DFT results

an O vacancy near the interface of amorphous Al2O3 on ZnO(11-20), 2.3 Å into the ZnO from interface 1, at a site bonded to 4 Zn by DFT (r2SCAN) (remark: one site in one model; a metastable level in HSE06; the same calculation in HSE06 missed its lab check) -> E_t − E_v (+1/0), ZnO 0.98 eV